Calculated properties

- tetragonal beta-bismuth oxide: r²SCAN hydrogenic donor binding energy 5.9 meV, donor Bohr radius 37.8 Å, effective static dielectric constant seen by a point charge 33.0
- YCuSe2 in P3m1: r²SCAN hydrogenic donor binding energy 68.4 meV, donor Bohr radius 7.1 Å, effective static dielectric constant seen by a point charge 14.7